Calculated properties

transition-state theory on rev-vdW-DF2//r2SCAN+rVV10 predicts that MoCl5 adsorbed on a full inhibitor layer of hexafluoroacetylacetone (enol) (bound by Hhfac → C5HO2F6* + ½ H2; 2.8 per nm²) on bare TiN(100) (1.78 nm² cell) (remark: not checked against measurements; the adsorbed precursor is ionized, so this holds only at about one per cell; with estimated vibrations) has a log10 of the rate constant of molecular desorption in s⁻¹ (250 °C) of 12.4.
RPBE + dilute-defect thermodynamics gives ZrAl (Cmcm) (0.2 at.% excess Zr) (remark: the same calculation in r2SCAN missed its lab check on diffusion in compounds) an effective activation energy at 300 °C of diffusion by the Al vacancy, formation plus migration (along a) of 3.31 eV, an effective activation energy at 300 °C of diffusion by the Zr vacancy, formation plus migration (along a) of 4.79 eV, an effective activation energy at 300 °C of diffusion by the Al antisite-vacancy pair, formation plus migration (along a) of 7.03 eV, an effective activation energy at 300 °C of diffusion by the Zr antisite-vacancy pair, formation plus migration (along a) of 2.67 eV, an effective activation energy at 300 °C of diffusion by the Al interstitial, formation plus migration (along a) of 3.55 eV and an effective activation energy at 300 °C of diffusion by the Zr interstitial, formation plus migration (along a) of 3.90 eV.
r²SCAN predicts that Pd(La) in A-La2O3 has a distance from the Pd atom to its nearest neighbour, O (charge -3) of 2.06 Å and a displacement of the Pd atom from the lattice site (charge -3) of 1.19 Å.
RPBE on r2SCAN+rVV10 geometries gives (001)-oriented polar orthorhombic Hf0.5Zr0.5O2 (space group Pca2_1) between short-circuited (110)-oriented molybdenum electrodes (8 cation planes thick, ordered alloy, bcc Mo strained to fit the film, abrupt single-domain model, polarization counted from cubic fluorite, with W in place of all the outermost cations and 1 O added for each outermost cation at its top interface, at the bottom electrode) (remark: the same calculation in r2SCAN+rVV10 missed its lab check; includes any change in the interface's bonding) a change in the electron barrier on polarization switching (pointing away from the electrode minus toward it) of 0.18 eV.
scalar-relativistic Hartree-Fock predicts that a neutral Nb atom interacting with a neutral Tc atom in vacuum (most stable electronic state found, E = 0 for the dissociated atoms) (remark: not checked against measurements) has an interaction energy (0.7 Å apart) of 866.1 eV, an interaction energy (0.8 Å apart) of 520.6 eV, an interaction energy (0.9 Å apart) of 308.1 eV, an interaction energy (1 Å apart) of 182.5 eV, an interaction energy (1.1 Å apart) of 108.9 eV and an interaction energy (1.2 Å apart) of 65.09 eV.
r²SCAN gives W on Ga's site in β-Ga2O3 (C2/m) (on the Ga site with 6 O neighbours at a mean 2.00 Å, net spin 0 μB at charge +3 and 1 μB at charge +2) a mass-weighted displacement ΔQ between the charge states (+3/+2) of 2.00 amu^½ Å and a largest displacement of an atom between the charge states (+3/+2) of 0.13 Å.
BEEF-vdW on rescaled rev-vdW-DF2 geometries predicts that subsurface O migration toward the (111) surface of Cu (initial state: most stable subsurface site down to 2.15 Å, final state: most stable surface site, 2.0 O atoms nm⁻²) has an overall barrier (without zero-point energy) of 0.02 eV.
optB88-vdW//rev-vdW-DF2 gives CH2* dissociation to CH* + H* on I/Ir(111) with 5.8 I atoms/nm² (slab area 1.03 × 10⁻¹⁴ cm² per cell) (remark: the same calculation in rev-vdW-DF2 missed its lab check on clean surfaces' barriers; an adsorbed state may be short-lived; the saddle is mainly another motion than the bond's breaking) an activation barrier from the adsorbed reactant of 0.17 eV.